Calculated properties

| Formula | Space group | Case | Method | Remark | Result |
|---|---|---|---|---|---|
| trigonal RuSr3Sb2O6 | P-3m1, no. 164 | - | PBEsol+DMFT | - | largest long-lived d-shell local moment in the paramagnetic state 0.076 μ_B; maximum short-time (τ = 0) d-shell moment 1.033 μ_B; mass enhancement factor 1.047 |
| orthorhombic Pd3Fe8V | Pmmm, no. 47 | - | PBEsol+DMFT | - | largest long-lived d-shell local moment in the paramagnetic state 2.161 μ_B; maximum short-time (τ = 0) d-shell moment 2.564 μ_B |
| tetragonal SnNi6Se2 | I4mm, no. 107 | (100) face, thickness t = 3.6 Å | PBEsol+DMFT | - | largest long-lived d-shell local moment in the paramagnetic state 0.515 μ_B; maximum short-time (τ = 0) d-shell moment 1.034 μ_B; mass enhancement factor 2.116 |
| tetragonal Ni4Pt5Co4 | I4/m, no. 87 | - | PBEsol+DMFT | - | largest long-lived d-shell local moment in the paramagnetic state 1.249 μ_B; maximum short-time (τ = 0) d-shell moment 1.776 μ_B; mass enhancement factor 2.461 |
| tetragonal NiCs2BrCl5 | I4mm, no. 107 | I incorporated on the Cl sublattice (I_Cl) (site 1 of 2), 20% I doping | PBEsol+DMFT | - | largest long-lived d-shell local moment in the paramagnetic state 0.000 μ_B; maximum short-time (τ = 0) d-shell moment 0.952 μ_B |
| tetragonal Ti4O5 | I4/m, no. 87 | Ta incorporated on the Ti sublattice (Ta_Ti), 25% Ta doping | PBEsol+DMFT | - | largest long-lived d-shell local moment in the paramagnetic state 0.214 μ_B; maximum short-time (τ = 0) d-shell moment 1.434 μ_B |
| CuK2O2 | - | film, in (110) orientation,, about 11 Å thick, orientation given in the ordered crystal's axes, with mercury in place of the outermost copper | PBEsol+DMFT | - | largest long-lived d-shell local moment in the paramagnetic state 0.827 μ_B; maximum short-time (τ = 0) d-shell moment 0.979 μ_B |
| L12 MnPd3 | Pm-3m | (111) surface, 8.9 Å film | PBEsol+DMFT | - | largest long-lived d-shell local moment in the paramagnetic state 4.192 μ_B; maximum short-time (τ = 0) d-shell moment 4.257 μ_B |
| tetragonal Al3Ni2Mn | P4/mmm, no. 123 | Tl incorporated on the Al sublattice (Tl_Al) (13-fold site), 1/12 substitution | PBEsol+DMFT | - | largest long-lived d-shell local moment in the paramagnetic state 2.776 μ_B; maximum short-time (τ = 0) d-shell moment 3.120 μ_B |
| tetragonal Al2CoIr2VTi2 | P-4m2, no. 115 | - | PBEsol+DMFT | - | largest long-lived d-shell local moment in the paramagnetic state 2.392 μ_B; maximum short-time (τ = 0) d-shell moment 2.798 μ_B |
| CuCoAs | P4/nmm | Sn substituting for As, 1 in 8 | PBEsol+DMFT | - | largest long-lived d-shell local moment in the paramagnetic state 0.220 μ_B; maximum short-time (τ = 0) d-shell moment 1.406 μ_B |
| rutile VO2 | P42/mnm | S substituting for O, 1 in 16 | PBEsol+DMFT | - | largest long-lived d-shell local moment in the paramagnetic state 1.422 μ_B; maximum short-time (τ = 0) d-shell moment 1.920 μ_B |
| tetragonal Ni3La4Sb8 | P-4m2, no. 115 | neutral Sb vacancy defect (v_Sb) (site 3 of 4), 30-atom simulation cell | PBEsol+DMFT | - | largest long-lived d-shell local moment in the paramagnetic state 0.097 μ_B; maximum short-time (τ = 0) d-shell moment 0.967 μ_B |
| rhombohedral NbCaO3 | R3c, no. 161 | - | PBEsol+DMFT | - | largest long-lived d-shell local moment in the paramagnetic state 0.242 μ_B; maximum short-time (τ = 0) d-shell moment 1.498 μ_B |
| hexagonal CrLa3BeS7 | P63, no. 173 | - | PBEsol+DMFT | not the ground state | largest long-lived d-shell local moment in the paramagnetic state 3.044 μ_B; maximum short-time (τ = 0) d-shell moment 3.269 μ_B |
| tetragonal Co2SrGeP | I4mm, no. 107 | - | PBEsol+DMFT | - | largest long-lived d-shell local moment in the paramagnetic state 0.142 μ_B; maximum short-time (τ = 0) d-shell moment 1.390 μ_B |
| tetragonal Nb5Ba2O9 | P4/mmm, no. 123 | - | PBEsol+DMFT | - | largest long-lived d-shell local moment in the paramagnetic state 0.154 μ_B; maximum short-time (τ = 0) d-shell moment 1.551 μ_B |
| orthorhombic VZrHfN3 | Imm2, no. 44 | (010) face, thickness t = 6.7 Å | PBEsol+DMFT | - | largest long-lived d-shell local moment in the paramagnetic state 2.379 μ_B; maximum short-time (τ = 0) d-shell moment 2.688 μ_B |
| MnCo4Ni4 | I4/mmm | (100) surface, 7.4 Å film | PBEsol+DMFT | - | largest long-lived d-shell local moment in the paramagnetic state 3.333 μ_B; maximum short-time (τ = 0) d-shell moment 3.537 μ_B |
| ScRuGa3 | Pm-3m | - | PBEsol+DMFT | - | largest long-lived d-shell local moment in the paramagnetic state 0.055 μ_B; maximum short-time (τ = 0) d-shell moment 1.456 μ_B |
| tetragonal PdCo3Fe4 | I41/amd, no. 141 | (110) face, thickness t = 4.1 Å | PBEsol+DMFT | - | largest long-lived d-shell local moment in the paramagnetic state 2.747 μ_B; maximum short-time (τ = 0) d-shell moment 2.894 μ_B |
| Mn12Co4Al15Ge | I4mm | - | PBEsol+DMFT | - | largest long-lived d-shell local moment in the paramagnetic state 2.613 μ_B; maximum short-time (τ = 0) d-shell moment 3.005 μ_B |
| tetragonal SnCoRh2 | I4/mmm, no. 139 | (100) face, thickness t = 4.0 Å | PBEsol+DMFT | - | largest long-lived d-shell local moment in the paramagnetic state 1.638 μ_B; maximum short-time (τ = 0) d-shell moment 1.926 μ_B |
| tetragonal FeTaZr2 | P4mm, no. 99 | - | PBEsol+DMFT | - | largest long-lived d-shell local moment in the paramagnetic state 0.698 μ_B; maximum short-time (τ = 0) d-shell moment 1.832 μ_B; mass enhancement factor 1.634 |